Computed values

We ran r2SCAN on H interstitial in 3:1:2 (In:W:Zn) amorphous In-W-Zn oxide (EF = E_CBM, μ = ½E(H2)) (remark: a learned potential made the glass; the activation energy is too high, to judge by measurements on In-Ga-Zn oxides) and found that its standard deviation over samples of the lowest formation energy plus long-range migration barrier (charge +1) is 0.05 eV.